| Compound | Space group | Theory | Elastic modulus c44 [GPa] | Elastic modulus c55 [GPa] | Elastic modulus c66 [GPa] |
|---|---|---|---|---|---|
| orthorhombic Gd₃Ni | Pnma | r2SCAN | 17.3 | 22.0 | 20.5 |